* InMe2Cl adsorbed on bare Cu(111), coverage 1.14 per nm², reacted: split into InCH3 (on Cu), CH3 (on Cu) and Cl (on Cu), 1 In-C and 1 In-Cl bonds opened: r²SCAN+rVV10 shortest bond length between an In atom of the adsorbate and an Cu atom of the surface 2.55 angstrom, shortest bond length between an Cl atom of the adsorbate and an Cu atom of the surface 2.37 angstrom, shortest bond length between an C atom of the adsorbate and an Cu atom of the surface 2.20 angstrom